DFT results

Formula; Space group; Theory; Result
rhombohedral K2BaCe3O8; R3m; r²SCAN shifted to the HSE06 gap; "refractive index at 589 nm (E ⊥ c) 2.00; RI at 589 nm (along c) 1.81"
AmReH9; P63/mmc; r2SCAN; "formation energy relative to the convex hull 0.0 meV/atom; atomization energy per atom 3.06 eV atom⁻¹; mass density 7.73 g/cm3; formation enthalpy with spin-orbit coupling -0.226 eV atom⁻¹"
Cs3RbAg2Sb2; Pm; r²SCAN+rVV10; "electric field gradient V_zz at Rb -1.36 ×10²¹ V/m²; η_Q(Rb) 0.79; Rb quadrupolar coupling magnitude 4.40 MHz; highest Rb NQR frequency 2.42 MHz; electric field gradient V_zz at Ag -19.5 ×10²¹ V/m²; η_Q(Ag) 0.01"
monoclinic C18H13BrO2S; P2_1; r²SCAN+rVV10; "Br quadrupolar coupling magnitude 570 MHz; highest Br NQR frequency 285 MHz"
V2Al5Ge5; Cmcm; r2SCAN; "reflection dip wavelength λ_dip 720 nm; dip reflectance 53 %"
monoclinic LaZn11Al; C2/m; r2SCAN; "reflectivity at 450 nm 73 %; reflectivity at 550 nm 74 %; reflectivity at 633 nm 72 %; reflectivity at 650 nm 71 %"
orthorhombic BaRhAl; Pnma; r2SCAN; "reflection dip wavelength λ_dip 700 nm; dip reflectance 51 %"
monoclinic Sr2NiPoO6; C2/m; r²SCAN+U; "effective electron mass in the b direction 0.43 mₑ; effective mass of electrons at an angle of 2° to the normal of the (100) plane 0.54 mₑ; effective mass of electrons at an angle of 2° to the crystallographic c axis 0.58 mₑ"
tetragonal BaAu3Ga; I4mm; r2SCAN; worst-axis resistivity scaling figure of merit ρ_0 × λ 25.7 ×10⁻¹⁶ Ω m²
rhombohedral BaCdSbI; R-3m; r²SCAN+rVV10 shifted to the HSE06 gap; "refractive index extrapolated to infinite wavelength 2.81; high-frequency relative permittivity 7.87; optical constant n at 589 nm 3.22; optical anisotropy Δn in the long-wavelength limit 0.251; birefringence Δn at 589 nm 0.277; threshold energy for direct absorption of 1 per micrometer 1.32 eV"
Ca2InBiAs; P21/m; r²SCAN+rVV10; "reflectivity at 450 nm 38 %; reflectivity at 550 nm 43 %; reflectivity at 633 nm 51 %; reflectivity at 650 nm 52 %"
rhombohedral Sc4In3; R-3; r2SCAN; mean atomic volume 22.7 Å^3/atom